First-principles data

Within DFT (r2SCAN), Ga4Se3S5 [P1] (-2.4% biaxial strain in the (001) plane) is found to have a lattice parameter along the a axis of 6.353 angstrom, a unit-cell parameter b of 7.152 angstrom, a unit-cell edge length c of 7.538 angstrom, a ρ_calc of 3.944 g/cc, a mean distance to the closest neighbouring atom of 2.263 angstrom and a shortest bond length from Ga to its first coordination sphere of 2.186 angstrom.